{"formula": "O₄S₂Sn₂TiZr", "sg": "#107", "xc": "DFT-PBE", "reciprocal of the direction-averaged inverse hole effective mass [m₀]": 0.355}
{"formula": "Cu2InGaS4", "sg": "I-4", "case": "-0.5% biaxial strain in the (001) plane", "xc": "DFT-PBE", "reciprocal of the direction-averaged inverse hole effective mass [m₀]": 0.215, "total energy per atom referenced to zero strain [meV/atom]": 0.291, "mean biaxial stress (tension positive) [GPa]": -0.395}
{"formula": "MgS₂Sn", "sg": "#107", "xc": "r2SCAN+rVV10", "reciprocal of the direction-averaged inverse hole effective mass [m₀]": 0.342}
{"formula": "Cl₂KNa", "sg": "#164", "xc": "DFT (LDA)", "reciprocal of the direction-averaged inverse hole effective mass [m₀]": 1.204}
{"formula": "Ge2HfTiO6", "sg": "I4mm", "xc": "RPBE", "reciprocal of the direction-averaged inverse hole effective mass [m₀]": 0.648}
{"formula": "In₆S₅Te", "case": "two-dimensional (2D) nanosheet, uniaxial strain of -1.5% parallel to the shortest primitive vector", "xc": "DFT-PBEsol", "remark": "doubtful", "reciprocal of the direction-averaged inverse hole effective mass [m₀]": 3.253}
{"formula": "In₂N₅Sc₂Y", "sg": "#71", "case": "-1% (100) biaxial strain", "xc": "DFT-PBE", "remark": "doubtful", "reciprocal of the direction-averaged inverse hole effective mass [m₀]": 0.608}
{"formula": "Li2TaNbO6", "sg": "P4/mmm", "xc": "DFT-PBEsol", "remark": "doubtful", "reciprocal of the direction-averaged inverse hole effective mass [m₀]": 1.701}
{"formula": "GaAlN2", "sg": "P-6m2", "xc": "DFT-r2SCAN", "reciprocal of the direction-averaged inverse hole effective mass [m₀]": 0.478}
{"formula": "Hf3SiO8", "sg": "Immm", "case": "-0.75% biaxial strain in the (100) plane", "xc": "DFT-r2SCAN", "reciprocal of the direction-averaged inverse hole effective mass [m₀]": 1.682, "total energy per atom referenced to zero strain [meV/atom]": 1.864, "mean biaxial stress (tension positive) [GPa]": -3.284}
{"formula": "N₄O₄Ta₃V", "sg": "#8", "case": "lattice fixed to that of Ta₃NbN₄O₄", "xc": "DFT-r2SCAN", "remark": "doubtful", "reciprocal of the direction-averaged inverse hole effective mass [m₀]": 1.641}
{"formula": "Bi₃Ca₂Mg₄Sb", "sg": "#8", "xc": "GLLB-SC", "reciprocal of the direction-averaged inverse hole effective mass [m₀]": 0.183}